At the r²SCAN level, ordered GaP₀.₇₅As₀.₂₅ (space group Pm) shows a shear modulus (Hill average) of 54.96 GPa, a Young's modulus (Hill average) of 135.4 GPa, a Poisson's ratio (Hill average) of 0.232, a Vickers hardness (empirical estimate) of 8.299 GPa and a longitudinal speed of sound in a polycrystal of 5.944 km/s.
According to PBE, ZnSnCl6 (space group R-3) has a shear modulus (Hill average) of 14.00 GPa, a Young's modulus (Hill average) of 35.12 GPa, an elastic constant C11 of 36.16 GPa, an elastic constant C12 of 9.68 GPa and an elastic constant C13 of 18.46 GPa.
At the MACE-MPA-0 (machine-learned potential) level, InGaS₃ (space group R32) shows a shear modulus (Hill average) of 21.21 GPa, a Young's modulus (Hill average) of 58.47 GPa, an elastic constant C11 of 121.7 GPa, an elastic constant C12 of 77.74 GPa, an elastic constant C13 of 49.66 GPa and an elastic constant C33 of 124.5 GPa.
According to PBE+D3(BJ), InSbSeTe₂ (space group R3m) has a shear modulus (Hill average) of 15.98 GPa, a Young's modulus (Hill average) of 42.31 GPa, an elastic constant C11 of 76.02 GPa, an elastic constant C12 of 31.47 GPa, an elastic constant C13 of 28.94 GPa and an elastic constant C33 of 44.46 GPa.
According to PBE, wurtzite-stannite MgCu₂SiS₄ has a shear modulus (Hill average) of 29.02 GPa, a Young's modulus (Hill average) of 76.84 GPa, a Poisson's ratio (Hill average) of 0.324, a longitudinal speed of sound in a polycrystal of 5.766 km/s and a transverse speed of sound in a polycrystal of 2.943 km/s.
At the PBE level, In₄NPAs₂ (space group Pm) (remark: doubtful) shows a shear modulus (Hill average) of 28.13 GPa, a Young's modulus (Hill average) of 73.03 GPa, a Poisson's ratio (Hill average) of 0.298, a Vickers hardness (empirical estimate) of 4.248 GPa, a longitudinal speed of sound in a polycrystal of 4.235 km/s and a transverse speed of sound in a polycrystal of 2.272 km/s.
At the MACE-MPA-0 (machine-learned potential) level, ScInO₃ (space group Cc) shows a shear modulus (Hill average) of 65.86 GPa, a Young's modulus (Hill average) of 172.4 GPa, a Poisson's ratio (Hill average) of 0.309, a longitudinal speed of sound in a polycrystal of 6.500 km/s, a transverse speed of sound in a polycrystal of 3.417 km/s and an elastic Debye temperature of 493.7 K.
At the PET-OMat-S (machine-learned potential) level, ordered Cs₃P₀.₅As₀.₅ (space group P6̄m2) shows a shear modulus (Hill average) of 3.46 GPa, a Young's modulus (Hill average) of 9.17 GPa, an elastic constant C11 of 12.62 GPa, an elastic constant C12 of 8.44 GPa, an elastic constant C13 of 3.76 GPa and an elastic constant C33 of 22.84 GPa.
At the MACE-MPA-0 (machine-learned potential) level, K3TaNb2O9 (space group Cm) shows a shear modulus (Hill average) of 37.71 GPa, a Young's modulus (Hill average) of 100.8 GPa, a Poisson's ratio (Hill average) of 0.337, a longitudinal speed of sound in a polycrystal of 5.457 km/s, a transverse speed of sound in a polycrystal of 2.707 km/s and an elastic Debye temperature of 379.8 K.
At the LDA level, 1T-ZrSe2 (space group P-3m1) (on the lattice of SnSe2) shows a shear modulus (Hill average) of 25.47 GPa, a Young's modulus (Hill average) of 60.84 GPa, an elastic constant C11 of 105.0 GPa, an elastic constant C12 of 17.28 GPa, an elastic constant C13 of 8.87 GPa and an elastic constant C33 of 45.12 GPa.
According to MACE-MPA-0 (machine-learned potential), Cd₃PAs (space group Cmme) has a shear modulus (Hill average) of 15.69 GPa, a Young's modulus (Hill average) of 42.56 GPa, a Poisson's ratio (Hill average) of 0.356, a longitudinal speed of sound in a polycrystal of 3.511 km/s, a transverse speed of sound in a polycrystal of 1.659 km/s and an elastic Debye temperature of 188.1 K.
At the PBEsol level, 3C-gallium monophosphide shows a shear modulus (Hill average) of 53.54 GPa, a Young's modulus (Hill average) of 132.8 GPa, an energy relative to the Pa-3 structure of -144.4 meV/atom, a Poisson's ratio (Hill average) of 0.241 and a Vickers hardness (empirical estimate) of 8.084 GPa. Experimentally, GaP (F-43m) has a shear modulus of 56.5 GPa, a Young's modulus of 142 GPa, a Poisson's ratio of 0.31 (single crystal) and a Knoop hardness of 950 kgf/mm² (25 g load, orientation-dependent).
According to PET-OMAD-S (machine-learned potential), Zn₃GeSSe₂Te (space group Pm) has a shear modulus (Hill average) of 26.47 GPa, a Young's modulus (Hill average) of 67.62 GPa, a Poisson's ratio (Hill average) of 0.277, a longitudinal speed of sound in a polycrystal of 4.024 km/s, a transverse speed of sound in a polycrystal of 2.234 km/s and an elastic Debye temperature of 260.7 K.
At the PET-OMat-S (machine-learned potential) level, Ga₅AlN₅Sb (space group P3m1) (remark: doubtful: the cell is unstable against strain in DFT) shows a shear modulus (Hill average) of 47.72 GPa, a Young's modulus (Hill average) of 123.3 GPa, an elastic constant C11 of 229.7 GPa, an elastic constant C12 of 80.65 GPa, an elastic constant C13 of 38.93 GPa and an elastic constant C33 of 146.5 GPa.
At the rigid-ion Morse (force field) level, monoclinic zirconium oxide (space group P2₁/c) shows a shear modulus (Hill average) of 121.3 GPa, a Young's modulus (Hill average) of 301.6 GPa, a Poisson's ratio (Hill average) of 0.243, a longitudinal speed of sound in a polycrystal of 7.865 km/s, a transverse speed of sound in a polycrystal of 4.580 km/s and an elastic Debye temperature of 664.5 K. When it is measured, the shear modulus is 96.5 GPa (monoclinic), the Young's modulus is 245 GPa (monoclinic) and the Poisson's ratio is 0.3 (monoclinic, ceramic). When ZrO2 (phase not stated) is measured, the longitudinal speed of sound is 7020 m/s (ceramic, sample density 5.70 g/cm3) and the transverse speed of sound is 3660 m/s (ceramic, sample density 5.70 g/cm3).
According to GFN1-xTB (tight binding), wurtzite Si₀.₅Ge₀.₅ has a shear modulus (Hill average) of 38.04 GPa, a Young's modulus (Hill average) of 97.74 GPa and an energy relative to the Imm2 structure of 21.96 meV/atom.
At the MACE-MPA-0 (machine-learned potential) level, LuPtNiSi₂ (space group I4mm) shows a shear modulus (Hill average) of 41.84 GPa, a Young's modulus (Hill average) of 114.8 GPa, an elastic constant C11 of 191.8 GPa, an elastic constant C12 of 120.2 GPa, an elastic constant C13 of 134.5 GPa and an elastic constant C33 of 182.4 GPa.
At the MACE-MPA-0 (machine-learned potential) level, In₃Ag₅O₄ (space group C2/m) shows a shear modulus (Hill average) of 7.77 GPa and a Young's modulus (Hill average) of 21.81 GPa.
According to SevenNet-l3i5 (machine-learned potential), Cd₂HgSSe₂ (space group I4̄m2) has a shear modulus (Hill average) of 14.15 GPa, a Young's modulus (Hill average) of 38.60 GPa, an elastic constant C11 of 69.87 GPa, an elastic constant C12 of 30.00 GPa, an elastic constant C13 of 41.67 GPa and an elastic constant C33 of 58.19 GPa.
According to SevenNet-0 (machine-learned potential), PbNaO₂ (space group P4/mmm) has a shear modulus (Hill average) of 47.93 GPa, a Young's modulus (Hill average) of 119.5 GPa, an elastic constant C11 of 120.3 GPa, an elastic constant C12 of 51.50 GPa, an elastic constant C13 of 29.85 GPa and an elastic constant C33 of 274.1 GPa.
At the LDA level, Cs₂Sc₂SO₃ (space group R3̄m) shows a shear modulus (Hill average) of 12.04 GPa, a Young's modulus (Hill average) of 33.69 GPa, an elastic constant C11 of 82.21 GPa, an elastic constant C12 of 43.50 GPa and an elastic constant C13 of 42.41 GPa.
At the PET-OMat-S (machine-learned potential) level, Fe₄Co₃Pd (space group Cmmm) shows a shear modulus (Hill average) of 48.68 GPa, a Young's modulus (Hill average) of 133.3 GPa, a Poisson's ratio (Hill average) of 0.369, a longitudinal speed of sound in a polycrystal of 5.200 km/s, a transverse speed of sound in a polycrystal of 2.370 km/s and an elastic Debye temperature of 346.1 K.
According to optB88-vdW, half-Heusler ZrPdSn has a shear modulus (Hill average) of 52.63 GPa, a Young's modulus (Hill average) of 137.0 GPa, an elastic constant C11 of 174.2 GPa, an elastic constant C12 of 85.38 GPa and an elastic constant C44 of 58.98 GPa.
At the MACE-MPA-0 (machine-learned potential) level, Ta5V3N8 (space group Fmm2) shows a shear modulus (Hill average) of 131.3 GPa, a Young's modulus (Hill average) of 346.2 GPa, a Poisson's ratio (Hill average) of 0.319, a longitudinal speed of sound in a polycrystal of 6.433 km/s, a transverse speed of sound in a polycrystal of 3.320 km/s and an elastic Debye temperature of 510.4 K.
According to MACE-MPA-0 (machine-learned potential), TiVWGe6 (space group P2) has a shear modulus (Hill average) of 103.9 GPa and a Young's modulus (Hill average) of 255.4 GPa.
At the PET-OMAD-S (machine-learned potential) level, Sn₃GeSi₈ (space group Cm) shows a shear modulus (Hill average) of 37.42 GPa and a Young's modulus (Hill average) of 95.10 GPa.
At the LDA level, NaCl-type tin(II) selenide (on the lattice of PbSe) shows a shear modulus (Hill average) of 29.46 GPa, a Young's modulus (Hill average) of 72.65 GPa, an elastic constant C11 of 116.9 GPa, an elastic constant C12 of 9.51 GPa, an elastic constant C44 of 19.25 GPa and a Poisson's ratio (Hill average) of 0.233. In the lab, unstrained SnSe (Pnma) shows a shear modulus of 9.7 GPa (ultrasonic pulse echo). In the lab, unstrained SnSe (α, Pnma) shows a Young's modulus of 39 GPa and a Poisson's ratio of 0.22.
At the PET-OMat-S (machine-learned potential) level, Ag₂CuSn (space group Pmm2) shows a shear modulus (Hill average) of 19.31 GPa, a Young's modulus (Hill average) of 53.66 GPa, a Poisson's ratio (Hill average) of 0.390, a longitudinal speed of sound in a polycrystal of 3.398 km/s, a transverse speed of sound in a polycrystal of 1.446 km/s and an elastic Debye temperature of 186.1 K.
According to PET-OMat-S (machine-learned potential), Si7Ge (space group P-43m) has a shear modulus (Hill average) of 58.84 GPa, a Young's modulus (Hill average) of 143.1 GPa, an elastic constant C11 of 143.1 GPa, an elastic constant C12 of 54.13 GPa, an elastic constant C44 of 70.94 GPa and a Poisson's ratio (Hill average) of 0.215.
At the GFN1-xTB (tight binding) level, Ti₄MoN₃ (space group P6₃/mmc) shows a shear modulus (Hill average) of 69.55 GPa, a Young's modulus (Hill average) of 185.9 GPa, an elastic constant C11 of 274.5 GPa, an elastic constant C12 of 151.1 GPa, an elastic constant C13 of 129.8 GPa and an elastic constant C33 of 337.1 GPa.
At the PET-OMat-S (machine-learned potential) level, PbGe₃ (space group P6₃mc) shows a shear modulus (Hill average) of 23.59 GPa, a Young's modulus (Hill average) of 60.01 GPa, an elastic constant C11 of 75.03 GPa, an elastic constant C12 of 31.48 GPa, an elastic constant C13 of 23.63 GPa and an elastic constant C33 of 86.79 GPa.
At the GFN1-xTB (tight binding) level, ordered Ge₀.₂₅Si₀.₇₅ (space group P4̄m2) shows a shear modulus (Hill average) of 42.76 GPa, a Young's modulus (Hill average) of 109.1 GPa, an elastic constant C11 of 144.2 GPa, an elastic constant C12 of 38.38 GPa, an elastic constant C13 of 60.13 GPa and an elastic constant C33 of 123.2 GPa.